formula  space group  case  functional  remark  result
α-quartz SiO2  P3221  interstitial K, in its lowest form at each charge  hybrid DFT (HSE06)  a doubtful state; depends on the cell's size; not checked against measurements  pressure coefficient of the energy separation from the VBM up to the (+1/-1) level 88 meV/GPa; pressure coefficient of the depth of the (+1/-1) charge transition level below the conduction band edge 17 meV/GPa
rhombohedral AlLaO3  R-3c  lanthanum–oxygen divacancy, minimum-energy configuration at every charge state  hybrid DFT (HSE06)  rough, as the host's stress is far from linear; depends on the cell's size; one charge is only metastable; not checked against measurements  pressure coefficient of the energy separation from the VBM up to the (+1/0) level -21 meV/GPa; pressure coefficient of the depth of the (+1/0) charge transition level below the conduction band edge 12 meV/GPa